Computed values

DFT-PBEsol gives a Heusler Cu2HfAl(211) slab an E_surf of 2.0 J/m².
HSEsol predicts that Zn2I5Cl in C2, #5 has a formation energy per atom of -0.6 eV atom⁻¹.
r2SCAN+rVV10 predicts that MgZn3Sb8O16 in C222 has a volume of 15 Å^3/atom.
DFT (r2SCAN) gives Zn4Sn2SeS3Cl8 in P2/c, #13 a K0 of 16 GPa.
DFT (r2SCAN) predicts that HfTiO in Cmmm, #65 has a computed bandgap of 0.0 eV.
Boltzmann equation in PET-MAD, on a structure that the potential relaxed and DFT didn't gives Cs2ZnSnTe4 in C2/c, #15 (temperature: 300) an average lattice thermal conductivity at room temperature from the Boltzmann transport equation with a machine-learned potential of 0.28 W/m·K, a highest principal lattice thermal conductivity at room temperature from the Peierls–Boltzmann equation with a machine-learned force field of 0.33 W/m·K, a MLIP-BTE phonon thermal conductivity at room temperature, minimised over all directions of 0.20 W/m·K, a max-to-min anisotropy ratio of the phonon thermal conductivity at room temperature from BTE calculations with a machine-learned force field of 1.66, an average isotopically pure lattice thermal conductivity at room temperature (BTE, machine-learning potential) of 0.28 W/m·K and a mean ratio of phonon linewidth to phonon frequency at room temperature from the Boltzmann equation with MLIP force constants of 5.40 %.
DFT (r2SCAN) predicts that wurtz-kesterite Ag2CdSnS4 has a K0 of 56 GPa.
r2SCAN+rVV10 gives CdGaSbS in Pmn21, #31 a volume of 27 Å^3/atom.
hybrid DFT (HSE06) predicts that lead(II) carbonate in R3m, #160 has a computed bandgap of 4.8 eV. Experiment gives PbCO3 (Pnma) a band gap of 4.4 eV.
DD-RSH-CAM with spin-orbit coupling predicts that zinc telluride in P6422, #181 has an offset of the lowest direct gap above the band gap calculated with DD-RSH-CAM of 0.02 eV.
r2SCAN+rVV10, from the Fermi surface predicts that NiNb8PTe8 in C2/m has a mean intraband plasma frequency of 1.46 eV.
r2SCAN+rVV10 gives BaIn2P2 in P63/mmc, #194 a formation energy per atom of -0.8 eV atom⁻¹.